Computed values

Within r2SCAN ΔSCF, a Ga atom (neighbours O at 1.82, 1.83, 1.85 and 1.86 Å; nearest metal Ga at 3.05 Å) in amorphous InGaZnO_x (In/Ga/Zn molar ratio 1/4/1) (defect-free, quenched sample 3) (remark: not checked against measurements; a learned potential made the glass) is found to have a ΔE_B(Ga 2p) with respect to the pristine-film Ga average of -0.12 eV.
A Ga atom (with a share of the trapped electrons; neighbours O at 1.85, 1.88 and 1.90 Å; nearest metal Ga at 2.45 Å; 1.61 Å from the defect) at an O vacancy (charge 0; the missing O was bonded to 2 Ga and 1 Zn; nearest metals Ga at 1.6 Å, Ga at 1.6 Å, Zn at 2.3 Å, Ga at 2.9 Å and Ga at 3.2 Å) in amorphous GaZnO_x (Ga/Zn = 5/1) was studied in HSE06 ΔSCF on r2SCAN geometries (remark: not checked against measurements; a learned potential made the glass), where its ΔE_B(Ga 2p) with respect to the pristine-film Ga average equals -0.56 eV.
A Ga atom (bonded to 3 N at 1.94 to 1.97 Å and 1 S at 2.27 Å; bonded to the added S; 1.5 Å into the Al0.25Ga0.75N from the interface at the N face (000-1) of Al0.25Ga0.75N) at an N dangling bond (backed by three Ga) with S in place of the N (charge 0; 0.5 Å into the Al0.25Ga0.75N from the interface at the N face (000-1) of Al0.25Ga0.75N) in a stack of Al₂O₃/Al₀.₂₅Ga₀.₇₅N(0001) interface was studied in r2SCAN ΔSCF on HSE06 geometries (remark: atoms' shifts narrowly missed their lab check; one small model of the interface; the glass has partly ordered), where its Ga 2p core-level shift relative to the same atom in the defect-free structure equals 0.07 eV.
A Ga atom (neighbours O at 1.81, 1.86, 1.87 and 1.90 Å; nearest metal Ga at 3.09 Å) in amorphous InGaZnO_x (In/Ga/Zn molar ratio 1/3/2) (defect-free, quenched sample 6) was studied in HSE06 ΔSCF on r2SCAN geometries (remark: not checked against measurements; a learned potential made the glass), where its ΔE_B(Ga 2p) with respect to the pristine-film Ga average equals -0.04 eV.
Within r2SCAN ΔSCF, a Ga atom (neighbours O at 1.80, 1.87, 1.87 and 1.91 Å; nearest metal Ga at 3.13 Å) in amorphous In-Ga-Zn oxide (In:Ga:Zn = 2:3:1) (defect-free, quenched sample 4) (remark: not checked against measurements; a learned potential made the glass) is found to have a ΔE_B(Ga 2p) with respect to the pristine-film Ga average of 0.38 eV.
A Ga atom (with a share of the trapped electrons; neighbours O at 1.84, 1.88 and 1.95 Å; nearest metal Ga at 2.42 Å; 2.97 Å from the defect) at interstitial H (charge -1; as a hydroxyl; nearest metals Ga at 2.4 Å, Ga at 2.5 Å, Ga at 2.8 Å, Ga at 3.0 Å and Ga at 3.0 Å) in amorphous Ga2O3 was studied in r2SCAN ΔSCF (remark: not checked against measurements; a learned potential made the glass; metals trap two of the electrons; includes a lasting rearrangement of the glass; without the cell's charged background, about 0.2 eV higher per unit of positive charge), where its ΔE_B(Ga 2p) with respect to the pristine-film Ga average equals -0.03 eV.
Within HSE06 ΔSCF on r2SCAN geometries, the nearest metal to an H on metal at an O vacancy holding two H (charge +2) in amorphous In-Ga-Zn oxide (In:Ga:Zn = 1:3:6) (remark: not checked against measurements; a learned potential made the glass; without the cell's charged background, about 0.2 eV higher per unit of positive charge; some sites aren't minima in HSE06; some sites include a lasting rearrangement of the glass) is found to have a Ga 2p ⟨ΔE_b⟩ over 6 Ga sites (zero at the mean Ga binding energy of the film without defects) of 0.43 eV, a minimum Ga 2p core-level shift (CLS) across 6 Ga sites, referenced to the mean Ga binding energy in the defect-free film of 0.10 eV and a Ga 2p binding energy minus its mean over Ga atoms in the defect-free film, highest of 6 sites where the atom in question is Ga of 0.73 eV.
Within HSE06 ΔSCF, a Ga atom (bonded to 2 N at 1.95 to 1.99 Å and 1 O at 2.22 Å; bonded to the added O; 0.6 Å into the GaN from the interface at the Ga face (0001) of GaN) at an N vacancy with added O (charge 0; spin moment 1 μB; 1.4 Å into the GaN from the interface at the Ga face (0001) of GaN) in a stack of SiO2 on the polar faces of GaN (remark: atoms' shifts narrowly missed their lab check; one small model of the interface; the mean of any spin-split line) is found to have a Ga 2p core-level shift relative to the same atom in the defect-free structure of -0.36 eV.
Within PBEsol ΔSCF on HSE06 geometries, a Ga atom (bonded to 3 O at 1.93 to 2.13 Å; 1.5 Å from the defect's centre; 3.8 Å into the β-Ga2O3 from the interface) at an O vacancy (charge 0; 3.1 Å into the β-Ga2O3 from the interface) in a stack of β-Ga₂O₃(2̄01) capped with amorphous Al₂O₃ (remark: atoms' shifts narrowly missed their lab check; one small model of the interface; the glass has partly ordered) is found to have a Ga 2p core-level shift relative to the same atom in the defect-free structure of -0.83 eV, an initial-state term of ΔE_B(Ga 2p) relative to the same atom in the defect-free model of -0.09 eV and a final-state contribution to the Ga 2p core-level shift relative to the same atom without the defect of -0.74 eV.
A Ga atom (neighbours O at 1.86, 1.87 and 1.88 Å; H at 1.57 Å; nearest metal Zn at 3.15 Å; 1.57 Å from the defect) at an O vacancy with one H 3.5 Å away (charge -1; as H on metal; the missing O was bonded to 1 Ga and 3 Zn; the metals nearest to the vacant site are Zn at 1.5 Å, Ga at 1.7 Å, Zn at 2.0 Å, In at 3.3 Å and Ga at 3.5 Å) in amorphous InGaZnO_x (In/Ga/Zn molar ratio 3/2/1) was studied in r2SCAN ΔSCF (remark: not checked against measurements; a learned potential made the glass; metals trap two of the electrons, and in HSE06 such forms are almost never as stable as charge +1; without the cell's charged background, about 0.2 eV higher per unit of positive charge), where its ΔE_B(Ga 2p) with respect to the pristine-film Ga average equals -0.24 eV.
A Ga atom (bonded to 3 N at 1.85 to 1.99 Å; 1.9 Å from the defect's centre; 1.4 Å into the Al0.25Ga0.75N from the interface at the N face (000-1) of Al0.25Ga0.75N) at an N vacancy (charge +1; 0.8 Å into the Al0.25Ga0.75N from the interface at the N face (000-1) of Al0.25Ga0.75N) in a stack of Al₀.₂₅Ga₀.₇₅N with Si₃N₄ films on its polar faces was studied in PBEsol ΔSCF on HSE06 geometries (remark: atoms' shifts narrowly missed their lab check; one small model of the interface), where its E_B(Ga 2p) − ⟨E_B⟩(Ga 2p inside defect-free Al₀.₂₅Ga₀.₇₅N) equals 0.46 eV, its Ga 2p core-level shift in the initial-state approximation, relative to the average for atoms inside the Al₀.₂₅Ga₀.₇₅N in the absence of the defect equals 0.80 eV and its total Ga 2p BE shift minus its initial-state part (ref. mean line inside defect-free Al₀.₂₅Ga₀.₇₅N) equals -0.34 eV.
A Ga atom (with a share of the trapped electrons; neighbours O at 1.89, 1.91 and 1.94 Å; nearest metal Ga at 2.47 Å; 2.8 Å from the defect) at interstitial H (charge -1; as a hydroxyl; nearest metals Ga at 2.6 Å, In at 2.7 Å, Ga at 2.8 Å, Ga at 3.1 Å and Ga at 3.2 Å) in amorphous In-Ga oxide (In:Ga = 1:5) was studied in LAK ΔSCF on r2SCAN geometries (remark: not checked against measurements; a learned potential made the glass; metals trap two of the electrons, and in HSE06 such forms are almost never as stable as charge +1; includes a lasting rearrangement of the glass; without the cell's charged background, about 0.2 eV higher per unit of positive charge), where its ΔE_B(Ga 2p) with respect to the pristine-film Ga average equals -0.28 eV.
Within LAK ΔSCF on r2SCAN geometries, a Ga atom (with a share of the trapped electrons; neighbours O at 1.87, 1.89 and 1.90 Å; nearest metal Ga at 2.54 Å; 1.51 Å from the defect) at an O vacancy (charge 0; the missing O was bonded to 3 Ga; nearest metals Ga at 1.5 Å, Ga at 1.9 Å, Ga at 2.1 Å, Zn at 3.2 Å and Zn at 3.6 Å) in amorphous GaZnO_x (Ga/Zn = 1/1) (remark: not checked against measurements; a learned potential made the glass; includes a lasting rearrangement of the glass) is found to have a ΔE_B(Ga 2p) with respect to the pristine-film Ga average of -0.60 eV.
A Ga atom (with a share of the trapped electrons; neighbours O at 1.89, 1.89, 2.02 and 2.16 Å; nearest metal In at 2.72 Å; 1.71 Å from the defect) at an O vacancy holding one H (charge -1; as H on metal; the missing O was bonded to 1 In and 3 Ga; nearest metals In at 1.5 Å, Ga at 1.7 Å, Ga at 2.1 Å, Ga at 2.7 Å and Ga at 3.0 Å) in amorphous InGaO_x (In/Ga = 1/1) was studied in r2SCAN ΔSCF (remark: not checked against measurements; a learned potential made the glass; metals trap two of the electrons, and in HSE06 such forms are almost never as stable as charge +1; includes a lasting rearrangement of the glass; without the cell's charged background, about 0.2 eV higher per unit of positive charge), where its ΔE_B(Ga 2p) with respect to the pristine-film Ga average equals -0.47 eV.
Within HSE06 ΔSCF on r2SCAN geometries, a Ga atom (neighbours O at 1.84, 1.86, 1.88 and 1.91 Å; nearest metal In at 2.94 Å; 2.38 Å from the defect) at interstitial H (charge +1; as a hydroxyl; nearest metals Ga at 2.4 Å, Ga at 2.5 Å, In at 2.5 Å, Ga at 2.6 Å and In at 2.8 Å) in amorphous InGaO_x (In/Ga = 1/2) (remark: not checked against measurements; a learned potential made the glass; without the cell's charged background, about 0.2 eV higher per unit of positive charge) is found to have a ΔE_B(Ga 2p) with respect to the pristine-film Ga average of 0.61 eV.
The metal atom (of those within 4 Å) whose 1s level changes most at interstitial H (charge +1) in amorphous InGaZnO4 was studied in LAK ΔSCF on r2SCAN geometries (remark: not checked against measurements; a learned potential made the glass; without the cell's charged background, about 0.2 eV higher per unit of positive charge; some sites include a lasting rearrangement of the glass), where its Ga 2p ⟨ΔE_b⟩ over 26 Ga sites (zero at the mean Ga binding energy of the film without defects) equals 0.28 eV, its minimum Ga 2p core-level shift (CLS) across 26 Ga sites, referenced to the mean Ga binding energy in the defect-free film equals -0.15 eV, its Ga 2p binding energy minus its mean over Ga atoms in the defect-free film, highest of 26 sites where the atom in question is Ga equals 0.66 eV, its average Ga 2p binding energy shift of the 18 Ga atoms coordinated by 4 O, with respect to the Ga average in the defect-free film equals 0.31 eV and its In 3d ⟨ΔE_b⟩ over 13 In sites (zero at the mean In binding energy of the film without defects) equals 0.12 eV.